{"formula": "nitrogen-doped 2H-MoS2 (P63/mmc) at a doping level of 5.8×10²⁰ atoms/cm³ (1.56% S-site substitution)", "case": "bulk layered crystal, periodic array of neutral dopants, at the undoped r2SCAN+rVV10 lattice, no spin-orbit coupling", "xc": "TASK on r2SCAN+rVV10 geometries", "remark": "not checked against measurements", "energy of the conduction valley at K relative to the valley between Γ and K (undoped host) [eV]": -0.071, "change on doping in the energy of the conduction valley at K relative to the valley between Γ and K [eV]": -0.065}